Ti2IrPtSi4 in Pm (+1% strain along [010], no Poisson relaxation) was studied in PET-MAD-S 1.6 (machine-learned potential), where its elastic strain energy equals 0.988 meV per atom and its σ (uniaxial, tension positive) equals 2.033 GPa. Hf2SnSiO8 in P-1 (+1% biaxial strain in the (010) plane, other dimensions held) was studied in PBE (remark: doubtful: it includes the strain energy of another functional's geometry), where its elastic strain energy equals -8.340 meV per atom. Within GFN1-xTB (tight binding), In2Ga3P5 in R3m ((0001) plane strained biaxially by -1.5%) is found to have an elastic strain energy of 4.796 meV per atom and an average in-plane stress (tensile positive) of -2.210 GPa. Y3In2Al2GaN8 in Cm (+2.4% uniaxial strain along [100], other dimensions held) was studied in PET-OMAD-S (machine-learned potential), where its elastic strain energy equals 6.505 meV per atom and its σ (uniaxial, tension positive) equals 7.162 GPa.